{"compound": "atomic F adsorbed on Ru(0001) precovered with 13.8 O per nm²", "system": "1.02 nm² cell", "method": "rev-vdW-DF2", "shortest F–Ru bond length between adsorbate and surface [Å]": 1.96}